Formula & Space group & System & Functional & Remark & Formation energy [eV] \\
\hline
CaYAgCu & F-43m & neutral Ag-on-Ca antisite, 32-atom cell, from the pure elements & DFT-LDA & doubtful: it includes the strain energy of another functional's geometry & 1.20 \\
In4Ga3Te6Se & P-1 & neutral Se-on-In antisite (next to 1 Se and 5 Te), 28-atom cell, from the pure elements & HSE06 hybrid DFT & doubtful: it includes the strain energy of another functional's geometry & 1.08 \\
Pd$_{4}$ZrHf$_{2}$Si$_{4}$ & C2/m, #12 & neutral interstitial Pd (Pd$_\text{i}$), 33-atom cell, μ$_{i}$ = μ$_{i}$(pure element) & MACE-MPA-0 (machine-learned potential) & - & 2.13 \\
Zn$_{6}$S$_{2}$Se$_{3}$Te & P-4m2, #115 & neutral S vacancy (V$_\text{S}$), 24-atom cell, μ$_{i}$ = μ$_{i}$(pure element) & AM05 & doubtful: it includes the strain energy of another functional's geometry & 3.46 \\
AlAu$_{2}$Sr$_{2}$ & C2/m, #12 & neutral Al-on-Au antisite (Al$_\text{Au}$) (9-fold site), 30-atom cell, μ$_{i}$ = μ$_{i}$(pure element) & SevenNet-0 (machine-learned potential) & - & 1.11 \\
Ga$_{3}$Sc$_{10}$Sb$_{3}$ & P-62m, #189 & neutral Sc-on-Ga antisite (Sc$_\text{Ga}$), 32-atom cell, μ$_{i}$ = μ$_{i}$(pure element) & HSE06 hybrid DFT & doubtful: it includes the strain energy of another functional's geometry & 3.03 \\
AlSnS2 & R-3m & neutral C interstitial, 28-atom cell, from the pure elements & vdW-DF-C09 & doubtful: it includes the strain energy of another functional's geometry & 2.76 \\
ZnSrSbF & P4/nmm, #129 & neutral Zn-on-Sb antisite (Zn$_\text{Sb}$), 32-atom cell, μ$_{i}$ = μ$_{i}$(pure element) & r2SCAN meta-GGA & doubtful & 2.06 \\
Al$_{7}$GaN$_{4}$P$_{4}$ & Cm, #8 & neutral N vacancy (V$_\text{N}$) (site 1 of 4), 48-atom cell, μ$_{i}$ = μ$_{i}$(pure element) & DFT (PBEsol) & - & 3.80 \\
CaY2HfAs4 & P2/m & neutral Y vacancy (site 1 of 2), 32-atom cell, from the pure elements & PET-OMAD-S (machine-learned potential) & - & 5.57 \\
AcBr$_{2}$I & Cmcm, #63 & neutral Br-on-I antisite (Br$_\text{I}$), 24-atom cell, μ$_{i}$ = μ$_{i}$(pure element) & HSE06+D3(BJ) & doubtful: it includes the strain energy of another functional's geometry & -0.27 \\
Sc2MnAgC & P4/mmm & neutral Mn vacancy, 30-atom cell, from the pure elements & SevenNet-l3i5 (machine-learned potential) & not the ground state & 1.53 \\
TlLiNa$_{2}$Cl$_{6}$ & R3, #146 & neutral Li-on-Tl antisite (Li$_\text{Tl}$), 40-atom cell, μ$_{i}$ = μ$_{i}$(pure element) & r2SCAN meta-GGA & - & 1.11 \\
Sn$_{4}$Ni$_{3}$PdSr$_{2}$ & P-4m2, #115 & neutral Ni-on-Sn antisite (Ni$_\text{Sn}$) (site 3 of 3), 30-atom cell, μ$_{i}$ = μ$_{i}$(pure element) & HSE06 hybrid DFT & doubtful: it includes the strain energy of another functional's geometry & 2.17 \\
TaW5Mo2 & I4/mmm & neutral Mo-on-W antisite (next to 8 W), 32-atom cell, from the pure elements & r2SCAN meta-GGA & - & 0.02 \\
Ca3CoRhO6 & R-3c & neutral Co vacancy, 44-atom cell, from the pure elements & r2SCAN meta-GGA & doubtful: the run may have ended in a false, metastable or unconverged electronic or spin state & 2.01 \\